Calculated properties

[DFT-r2SCAN] BaRu(AsO4)2 [P-3]: effective density of states in the valence band at 300 K = 5.4e+20 cm^-3, splitting between the top valence band and the next same-spin band = 1.71 eV, E_VBM − E_VBM(opposite spin) = 0.59 eV
[r²SCAN+U] BaW2O6 [C2/m]: effective density of states in the valence band at 300 K = 2.8e+20 cm^-3, splitting between the top valence band and the next same-spin band = 0.23 eV, E_VBM − E_VBM(opposite spin) = 2.17 eV
[r²SCAN+U] Ca3Fe4Mo6O24 [P-1]: effective density of states in the valence band at 300 K = 1.2e+20 cm^-3, splitting between the top valence band and the next same-spin band = 0.08 eV, E_VBM − E_VBM(opposite spin) = 1.44 eV
[r²SCAN+rVV10] Na3Ce2PuTe6 [C2/m]: effective density of states in the valence band at 300 K = 1.5e+21 cm^-3, splitting between the top valence band and the next same-spin band = 0.00 eV, E_VBM − E_VBM(opposite spin) = 0.80 eV